According to r²SCAN + T-matrix and Boltzmann transport, substitutional C on the Sn site in cassiterite (stannic oxide) (uncharged, C shifted off its lattice site, akin to an interstitial next to a vacancy, 1E20 defects per cm³) (remark: this method missed its lab check) has an average rate of phonon scattering by defects at 1.5 THz of 7.9 ns⁻¹, an average rate of phonon scattering by defects at 2 THz of 32 ns⁻¹, an average rate of phonon scattering by defects at 3 THz of 160 ns⁻¹, an average rate of phonon scattering by defects at 4 THz of 140 ns⁻¹, an average rate of phonon scattering by defects at 6 THz of 200 ns⁻¹ and an average rate of phonon scattering by defects at 8 THz of 140 ns⁻¹.
At the HSE06 (partly with r²SCAN force constants) + T-matrix and Boltzmann transport level, interstitial Si in wurtzite AlN (P63mc) (charge +2, no free-carrier scattering, 1e20 defects/cm³) (remark: the same calculation in r2SCAN missed its lab check on dopants that give free carriers; the defect's scattering is probably a little low; rough, as a distortion around the defect is nearly unstable) shows an average rate of phonon scattering by defects at 2 THz of 160 ns⁻¹, an average rate of phonon scattering by defects at 3 THz of 19 ns⁻¹, an average rate of phonon scattering by defects at 4 THz of 33 ns⁻¹, an average rate of phonon scattering by defects at 6 THz of 150 ns⁻¹, an average rate of phonon scattering by defects at 8 THz of 190 ns⁻¹ and an average rate of phonon scattering by defects at 12 THz of 230 ns⁻¹.
According to HSE06 (partly with r²SCAN force constants) + T-matrix and Boltzmann transport, Ca on Si's site in 4H-SiC (P63mc) (4H polytype, quasi-cubic (k) Si site, charge -2, no free-carrier scattering, 1e20 defects/cm³) (remark: the same calculation in r2SCAN missed its lab check on dopants that give free carriers; the defect's scattering is probably a little low; from a small supercell, whose images affect the defect strongly) has an average rate of phonon scattering by defects at 2 THz of 0.60 ns⁻¹, an average rate of phonon scattering by defects at 3 THz of 4.7 ns⁻¹, an average rate of phonon scattering by defects at 4 THz of 52 ns⁻¹, an average rate of phonon scattering by defects at 6 THz of 160 ns⁻¹, an average rate of phonon scattering by defects at 8 THz of 110 ns⁻¹ and an average rate of phonon scattering by defects at 12 THz of 85 ns⁻¹.
According to PBEsol (partly with r²SCAN force constants) + T-matrix and Boltzmann transport, a vanadium substitutional in carbon (C) (Fd-3m) (defect density 1e20 cm-3, -1 charge state, 2 unpaired spins, electron-phonon scattering not included) (remark: the same calculation in r2SCAN missed its lab check on dopants that give free carriers; leaves out scattering by the defect's spin or reorientation; from a small supercell, whose images affect the defect strongly) has an average rate of phonon scattering by defects at 4 THz of 2.4 ns⁻¹, an average rate of phonon scattering by defects at 6 THz of 300 ns⁻¹, an average rate of phonon scattering by defects at 8 THz of 96 ns⁻¹, an average rate of phonon scattering by defects at 12 THz of 76 ns⁻¹, an average rate of phonon scattering by defects at 16 THz of 170 ns⁻¹ and an average rate of phonon scattering by defects at 24 THz of 120 ns⁻¹.
At the r²SCAN + T-matrix and Boltzmann transport level, C on O's site in beta-Ga2O3 (C2/m) (threefold (two tetrahedral Ga neighbors) O site, neutral, C relaxed off the site, 1e20 defects/cm³) (remark: this method missed its lab check; the longest shear waves are probably too slow) shows an average rate of phonon scattering by defects at 1 THz of 0.21 ns⁻¹.
According to HSE06 (partly with r²SCAN force constants) + T-matrix and Boltzmann transport, Cd on Zn's site in wurtzite ZnO (P63mc) (neutral, 1e20 defects/cm³) (remark: the same calculation in r2SCAN missed its lab check) has an average rate of phonon scattering by defects at 1.5 THz of 3.1 ns⁻¹, an average rate of phonon scattering by defects at 2 THz of 31 ns⁻¹, an average rate of phonon scattering by defects at 3 THz of 38 ns⁻¹ and an average rate of phonon scattering by defects at 4 THz of 29 ns⁻¹.
At the r²SCAN + T-matrix and Boltzmann transport level, substitutional Li on the Si site in β-silicon nitride (P63/m) (1E20 defects/cc, defect charge -3, free-carrier scattering off) (remark: this method missed its lab check on dopants that give free carriers; the defect's scattering is probably a little low; this method makes the pure crystal's conductivity far too high) shows an average rate of phonon scattering by defects at 2 THz of 0.80 ns⁻¹, an average rate of phonon scattering by defects at 3 THz of 9.1 ns⁻¹, an average rate of phonon scattering by defects at 4 THz of 12 ns⁻¹, an average rate of phonon scattering by defects at 6 THz of 120 ns⁻¹, an average rate of phonon scattering by defects at 8 THz of 170 ns⁻¹ and an average rate of phonon scattering by defects at 12 THz of 130 ns⁻¹.
According to PBEsol (partly with r²SCAN force constants) + T-matrix and Boltzmann transport, Ir on Si's site in diamond cubic Si (Fd-3m) (neutral, 1 unpaired electron, 1e20 defects/cm³) (remark: the same calculation in r2SCAN missed its lab check; leaves out scattering by the defect's spin or reorientation; rough, as its electronic state depends on the k-points) has an average rate of phonon scattering by defects at 1 THz of 3.4 ns⁻¹, an average rate of phonon scattering by defects at 1.5 THz of 67 ns⁻¹, an average rate of phonon scattering by defects at 2 THz of 600 ns⁻¹, an average rate of phonon scattering by defects at 3 THz of 170 ns⁻¹, an average rate of phonon scattering by defects at 4 THz of 110 ns⁻¹ and an average rate of phonon scattering by defects at 6 THz of 100 ns⁻¹.